{"formula": "amorphous SiO2 with 4.1 × 10¹⁴ Si-CH3 groups/cm²", "case": "etch step (*O)3Si(CH3) + HF(g) + H2O(g) → (*O)2SiF(CH3) + *OH + H2O(g) (HF breaking the Si-O back bond, with H2O as the proton's relay), four-coordinate Si site, Si-O = 1.62/1.64/1.67 Å and Si-C = 1.85 Å in the initial state, 1.62 Å bond dissociates, 1.45 nm² periodic cell", "xc": "r2SCAN+rVV10", "remark": "this method missed its lab check on barriers; may include the release of crowding strain; one patch of a glass that a learned potential made; one site of one small amorphous model", "E_act (adsorbed reactants → TS) [eV]": 0.84, "barrier height relative to the separated reactants [eV]": -0.25, "backward activation energy Ea,b (adsorbed products as reference) [eV]": 0.54}